crystal; symmetry; theory; remark; result
Ti4Zn3Ga; Pmmm; DFT (r2SCAN); -; "shear modulus 67 GPa; Young's modulus 169 GPa"
(001)-oriented Cd2P2O7 surface; P-1; HSE06, as a correction to r²SCAN+rVV10; -; "ionisation energy by HSE06 8.84 eV; electron affinity by HSE06 4.02 eV"
(001)-oriented RuNi3La4 surface; Pmm2; RPA, on RPBE's structures; -; adsorption energy of CO in the RPA -1.45 eV
(010)-oriented Mo2GdCsO8 surface; Pccm; DFT (r2SCAN); -; ionization energy 5.27 eV
cubic Laves phase Cr2Hf; -; DFT (r2SCAN); -; "largest atomic moment 2.10 μB; magnetisation 0.00 T; size of the spin polarisation at Fermi level 0.00 %; lead of parallel spins over the best other order -16 meV per magnetic atom"
(010)-oriented HgBiCsTe3 surface; Cmcm; band alignment in G0W0 (on r²SCAN's bands); about 1.6 eV less on a face of like energy; margin for making hydrogen at pH 7 by G0W0 1.46 eV
TaUC2; R-3m; r²SCAN+rVV10; -; net magnetic moment 0.00 μB/atom
Na2HgSiSe4; I-42m; hybrid DFT (HSE06); -; calculated least direct gap 2.41 eV